First-principles data

We ran HISS on Cs3AuGe4(100) (space group Pmmn) (17.8 Å thick) and found that its calculated lowest direct band-gap energy E_dir is 0.855 eV.
When HgZn2S3(010) (space group Cmc2_1) (10.2 Å thick) is calculated with HSE06, the γ_surf is 0.40 J/m².
We ran r²SCAN on a strontium dopant on a potassium site in vacancy-ordered double perovskite K2TiCl6 (1/8 substitution) (remark: doubtful: the cells may be in different spin or electronic states, so their differences needn't come from the stated change) and found that its calculated largest energy gap near the Fermi level is 2.261 eV.
We ran HSE06 on KB2PO6 (space group P-1) and found that its average volume per atom is 10.7 A^3/atom.